Simulation summary

According to revPBE+D3(BJ), Al1 As1 Ga2 In1 Sb3 (space group Pm) has a ΔEf of -0.04 eV per atom.
According to PET-OMAD-S (machine-learned potential), Mo2 Re1 S3 Se3 (space group Cm) (remark: doubtful: it includes the strain energy of another functional's geometry) has a ΔEf of -0.66 eV per atom.
According to MACE-MPA-0 (machine-learned potential), Al1 Ga1 O3 (space group R-3c) has a ΔEf of -2.49 eV per atom.
At the GGA-PBE level, TaPtSi2 (space group Pmn21) (remark: doubtful: it includes the strain energy of another functional's geometry) shows a ΔEf of -0.38 eV per atom.
At the SevenNet-l3i5 (machine-learned potential) level, beta-FeB (space group Pnma) shows a ΔEf of -0.43 eV per atom. In the lab, it shows a formation enthalpy of -70 kJ/mol (approximate value).
According to RPBE, Ca1 O6 Sr1 W1 Zn1 (space group Pc) (remark: doubtful: it includes the strain energy of another functional's geometry) has a ΔEf of -2.21 eV per atom.
At the PET-MAD-S 1.6 (machine-learned potential) level, Al4 As3 Ga2 N1 P2 (space group Cm) shows a ΔEf of -0.54 eV per atom.
At the PET-OMAD-S (machine-learned potential) level, As4 Ga1 In4 Sb1 (space group R3m) shows a ΔEf of -0.18 eV per atom.
At the DFT-LDA level, Cd3 Ga1 In1 O8 Sn1 (space group Cm) shows a ΔEf of -1.70 eV per atom.
According to optB88-vdW, Bi3 Sb1 Se1 Te5 (space group Cm) (remark: doubtful: it includes the strain energy of another functional's geometry) has a ΔEf of -0.21 eV per atom.
According to r²SCAN, GaAl2Bi3 (space group Imm2) has a ΔEf of 0.00 eV per atom.
According to AM05, Ge1 Si2 (space group C2/c) (remark: doubtful: it includes the strain energy of another functional's geometry) has a ΔEf of 0.02 eV per atom.
According to r2SCAN+rVV10, Co6 Ta1 W1 (space group P-6m2) (remark: doubtful: it includes the strain energy of another functional's geometry) has a ΔEf of -0.01 eV per atom.
At the GGA-PBE level, Al3 As1 P1 Sb1 (space group Cm) shows a ΔEf of -0.38 eV per atom.
According to PET-MAD-S 1.6+D3(BJ) (machine-learned potential), K2AgSbCl6 (space group Fm-3m) has a ΔEf of -1.47 eV per atom.
At the SevenNet-l3i5 (machine-learned potential) level, a two-dimensional crystal of Bi1 S3 Sb3 Te3 (space group Cm) (1 layer thick) (remark: doubtful: it includes the strain energy of another functional's geometry) shows a ΔEf of -0.22 eV per atom.
According to PET-OMat-S+D3(BJ) (machine-learned potential), Sn2GeSi2CN8 (space group Pm) has a ΔEf of -0.16 eV per atom.
At the rev-vdW-DF2 level, a two-dimensional crystal of Fe6 S1 Se5 (space group Pm) (1 layer thick) (remark: doubtful) shows a ΔEf of -0.26 eV per atom.
According to MACE-MPA-0 (machine-learned potential), C11b TaNi2 has a ΔEf of -0.33 eV per atom.
At the GGA-PBE level, In2 P1 Sb1 (space group P3m1) shows a ΔEf of -0.11 eV per atom.
According to SevenNet-0 (machine-learned potential), a sheet of NiNb2S5 (space group Cmcm) (1 layer) (remark: doubtful: it includes the strain energy of another functional's geometry) has a ΔEf of -0.87 eV per atom.
According to r²SCAN, MnFePtNi (space group P4mm) (remark: doubtful: it includes the strain energy of another functional's geometry) has a ΔEf of -0.28 eV per atom.
At the r²SCAN level, Cr1 Nb1 P2 W2 (space group P4mm) shows a ΔEf of -0.23 eV per atom.
According to MACE-MPA-0 (machine-learned potential), As1 Fe6 Ni2 P3 (space group Pm) has a ΔEf of -0.37 eV per atom.
At the GGA-PBEsol level, Mg1 Sc4 Se8 Zn1 (space group F-43m) shows a ΔEf of -1.48 eV per atom.
According to MACE-MPA-0 (machine-learned potential), Ba1 Sn1 (space group Cmcm) has a ΔEf of -0.71 eV per atom.
At the GGA-PBEsol level, Hf3 O2 Sn2 Zr1 (space group C2) shows a ΔEf of -1.42 eV per atom.
According to r²SCAN, CuPt-ordered In2PAs (space group R3m) has a ΔEf of -0.38 eV per atom.
According to GGA-PBEsol, Ca1 Cd3 Ge1 (space group P4/nmm) has a ΔEf of -0.21 eV per atom.
At the MACE-MPA-0 (machine-learned potential) level, Au1 Cu1 Na6 O4 (space group Cmmm) shows a ΔEf of -1.21 eV per atom.
According to DFT-LDA, Ga1 In1 N2 (space group Pm) has a ΔEf of -0.58 eV per atom.
According to PW91, O8 Ti3 V1 (space group C2/m) (remark: doubtful: it includes the strain energy of another functional's geometry) has a ΔEf of -2.93 eV per atom.